first-order saddle point along the gas-phase silylation pathway from RhCl(PF₃)₂ + SiHCl₃ to Rh(SiCl₃)(PF₃)₂ + HCl, step 1 of 2 along the singlet reaction coordinate by ωB97X-D3(BJ) → H-Cl distance (bond that the reaction forms) 2.88 Å, H-Cl Mayer bond order (bond that the reaction forms) 0.00
the transition state of the gas-phase protolysis GeCl3OH + H2O → GeCl2(OH)2 + HCl, singlet path by ωB97X-D3(BJ) → H-Cl distance (forming bond) 1.72 Å, H-Cl Mayer bond order (forming bond) 0.36